Compound, Space group, Case, Method, Remark, Result
Cd8SeTe7, Fmm2, "neutral Se-on-Te antisite (site 1 of 3), 32-atom cell", DD-RSH-CAM, -, computed max. energy gap near EF 1.457 eV; computed energy gap between occupied and unoccupied states 1.457 eV
Fr3K2AgSb2, R-3m, -, DFT (PBEsol), -, C33 36.99 GPa; C44 5.89 GPa; Poisson's ratio (Voigt–Reuss–Hill average) 0.274; aggregate compressional wave velocity VP 2.199 km/s; transverse wave speed cT in a polycrystalline solid 1.227 km/s; Debye temperature ΘD from the average sound velocity 117.7 K
tetragonal Zn₂Ba₂AsSbF₂, "P4mm, #99", "neutral vacancy on the Zn sublattice (V(Zn)), 32-atom supercell, referenced to the pure elements", mBEEF, doubtful: it includes the strain energy of another functional's geometry, formation energy 1.19 eV
(100) orthorhombic NiLa₅Te₂ surface, "Pbam, #55", film thickness 12.1 Å, hybrid DFT (HSE06), -, WF 2.73 eV
K3Na2I5, Immm, "(010) surface, 10.3 Å film", HSE12s, -, EA 1.62 eV
rhombohedral CuLuO₂, "R3̄m, #166", -, DFT (PBEsol), -, bulk modulus 135 GPa
(100) tetragonal SnLaSe surface, "I4/mmm, #139", film thickness 8.4 Å, hybrid DFT (HSE06), -, WF 4.37 eV
Hf3Pt2Ag3, P-62m, -, rev-vdW-DF2, doubtful: it includes the strain energy of another functional's geometry, enthalpy of formation -0.57 eV atom⁻¹
Ta2Ru3Pd3, Pmmm, "Ni substituting for Pd (next to 2 Pd, 6 Ru and 4 Ta), 1 in 12", hybrid DFT (HSE06), -, electronic density of states near the Fermi level (within about 0.4 eV) 0.461 states/eV per atom
Ti2InN, P63/mmc, -, N12, -, electronic density of states near the Fermi level (within about 0.4 eV) 0.581 states/eV per atom
rhombohedral AlInAsSb, "R3m, #160", "Al-site Ga (Ga(Al)), substituted fraction x = 1/7", WC, -, computed energy gap between occupied and unoccupied states 0.027 eV
IrPdZnSn, I-4m2, "neutral Zn-on-Ir antisite, 32-atom cell, from the pure elements", SOGGA11, -, formation energy 1.04 eV
orthorhombic Cd₅Sc₆Si, "Cmmm, #65", -, DFT (r2SCAN), -, electronic density of states near the Fermi level (within about 0.4 eV) 0.740 states/eV per atom
rhombohedral Ni₉LuYMg, "R3m, #160", -, SevenNet-0 (machine-learned potential), -, bulk modulus 140 GPa
Au3Sn3Bi, R-3, "(0001) surface, 12.1 Å film", DFT (r2SCAN), -, WF 4.62 eV
orthorhombic Ga₂TiZr₅C₂, "Amm2, #38", -, DFT (r2SCAN), -, "electronic density of states near the Fermi level (within about 0.4 eV) 0.649 states/eV per atom; energy of mixing ΔE_mix (reference states: Ti₃GaC and Zr₃GaC, both in space group Cmcm) 22.79 meV/atom"
(112̄0) rhombohedral CuNiCo₂ surface, "R3m, #160", film thickness 6.2 Å, DFT (PBEsol), -, WF 4.59 eV
CaSb, R3m, "(11-20) surface, 7.2 Å film", DFT (PBEsol), -, surface energy γ 0.76 J m-2
tetragonal ZnY₆GeN₈, "P4̄2m, #111", "neutral Ge interstitial (Geᵢ), 32-atom supercell, referenced to the pure elements", PET-OMat-S (machine-learned potential), -, formation energy 0.23 eV
TiHf5Zr3, P-62m, -, LDA+SOC, -, electronic density of states near the Fermi level (within about 0.4 eV) 1.082 states/eV per atom
tetragonal V₂TiN, "P4/nmm, #129", -, DFT (PBEsol), -, electronic density of states near the Fermi level (within about 0.2 eV) 0.761 states/eV per atom; Hill shear modulus 88.05 GPa; Hill-averaged Young's modulus 234.2 GPa; C11 365.4 GPa; C12 178.7 GPa; C13 148.9 GPa
monoclinic Mo₄Zr₄Si₃Ge, "Pm, #6", -, hybrid DFT (HSE06), doubtful: it includes the strain energy of another functional's geometry, enthalpy of formation -0.78 eV atom⁻¹
Ga₈Pd₆Mg, -, "(101̄1)-oriented slab, ~12 Å thick, indexed on the ordered crystal's axes", DFT (r2SCAN), -, computed band-gap energy 0.00 eV
Ta2MoPd, P4/mmm, "(110) surface, 11.4 Å film", hybrid DFT (HSE06), doubtful: it includes the strain energy of another functional's geometry, surface energy γ 2.38 J m-2